Computed values

r2SCAN+U run on monoclinic GaFe7Mn2Ba2O16 in Pc, no. 7 finished: site magnetic moment (max.) = 4.23 μB, magnetisation μ0M = 0.00 T, energetic preference for ferromagnetism over the lowest-lying alternative ordering = -288 meV per magnetic atom
r2SCAN run on monoclinic Gd4O5 in C2, no. 5 finished: site magnetic moment (max.) = 7.02 μB, magnetisation μ0M = 2.24 T, magnitude of the spin polarization at the Fermi level = 57 %, energetic preference for ferromagnetism over the lowest-lying alternative ordering = 4 meV per magnetic atom
r2SCAN+rVV10 run on triclinic Si4O10 in P1, no. 1 finished: volume = 14.1 A^3/atom
r2SCAN run on SnSi5 in P2/m finished: E_compound − E_competing phases = 47 meV per atom, D(EF) = 0.06 per eV per atom
r2SCAN run on tetragonal NbFeMnCaN4 in P-421m, no. 113 finished: spin polarisation of the current along its most favourable direction = 0.00 %, largest altermagnetic splitting between spin-up and spin-down bands = 0.14 eV, mean altermagnetic band splitting = 0.026 eV, stabilization energy of the best altermagnetic state over the best non-altermagnetic state = 45.5 meV per magnetic atom
r2SCAN run on MgGa2GeO6 in P21/c finished: net spin moment = 0.00 Bohr magnetons per atom
r2SCAN+rVV10 run on rhombohedral Ni5S8 in R-3m, no. 166 finished: volume = 15.2 A^3/atom
r2SCAN run on orthorhombic MoPO4 in Cmcm, no. 63 finished: ΔEf = -2.14 eV atom⁻¹